According to r2SCAN on HSE06 geometries, Nb_Hf–Si_Hf in baddeleyite-type HfO2 (charge -1, spin 1, about C1 symmetry, nucleus: Nb with 7 O at 2.10 to 2.31 Å, part of the defect and with the most spin) (remark: transition-metal guests' couplings missed their lab check; the orbital term is left out, and may be large; in a test radical the isotropic part was over 25% off the all-electron value) has a dipolar ⁹³Nb hyperfine coupling T (A∥ = A_iso + 2T) of -20.4 MHz.